Simulation summary

Within r2SCAN, Ge1 O8 Si1 Sn2 (Immm) is found to have an electron effective mass of 0.26 m0.

In2AlGaO6 (R3) was studied in PBEsol, where its electron effective mass equals 0.22 m0.

Within PBE+D3(BJ), Ga8TeSSe6 (Cm) is found to have an electron effective mass of 0.12 m0.

Al2 Ga1 In1 N6 Sc2 (Cm) was studied in PBEsol, where its electron effective mass equals 0.30 m0.

Cd3Zn2S3Se2 (R3m) was studied in PBE+U, where its electron effective mass equals 0.12 m0.

Al6 As1 P2 Sb3 (Cm) was studied in PBE, where its electron effective mass equals 0.35 m0.

O6 Pb2 V1 Y1 (Amm2) was studied in vdW-DF, where its electron effective mass equals 1.27 m0.

Within r²SCAN+D3(BJ), a sheet of As2Te3 (C2/m) (4 layers) is found to have an electron effective mass of 0.91 m0.

Mg4ZnCdO6 (Cm) was studied in PBEsol, where its electron effective mass equals 0.30 m0.

Mg2Cd3SeTe4 (Cm) was studied in PBE, where its electron effective mass equals 0.11 m0.

Within PBEsol, Cs2FI (P4/mbm) is found to have an electron effective mass of 0.36 m0.

Within LDA, an atomically thin sheet of beta-GaS (P6$_{3}$/mmc) (1-layer-thick film) is found to have an electron effective mass of 0.51 m0.